We ran HISS on the (110) surface of NaPbIrH6 (space group F-43m) (7.8 Å thick film) and found that its theoretical E_g is 2.98 eV.

When the (001) surface of MgZr2N3 (space group Pnma) (9.5 Å film) is calculated with r²SCAN, the surface energy σ is 2.57 J m-2.

When the (100) surface of TiGeO4 (space group C2/m) (4.7 Å thick film) is calculated with r2SCAN+D3(BJ), the surface energy σ is 1.51 J m-2.

We ran vdW-DF3-opt1 on an Ag-for-Pd substitution in Mg4Pd3 (space group R-3) (substituted fraction x = 1/12) (remark: doubtful) and found that its mean density of states in a window of roughly ±0.4 eV centred on E_F is 0.377 states/eV per atom.

We ran r2SCAN+SOC on Tl5BiTe4 (space group C2/m) (remark: doubtful: the gap is so narrow that the bands may be inverted) and found that its effective mass of electrons is 0.18 m_0.

We ran SevenNet-l3i5 (machine-learned potential) on a P-for-N substitution in Ti3Zn3N (space group Fd-3m) (substituted fraction x = 1/4) and found that its ΔE_sub is 1.53 eV.

We ran r²SCAN on the (010) surface of ordered Cs0.4Li0.6At (space group C2/m) (7.2 Å thick film) and found that its conduction band minimum below the vacuum level is 1.82 eV.

When the (110) surface of Fe2PtPdNi2 (space group P4/mmm) (11.1 Å thick film) is calculated with PBEsol, the mean density of states in a window of roughly ±0.2 eV centred on E_F is 1.043 states/eV per atom and the largest local magnetic moment (spin contribution) is 3.082 μ_B.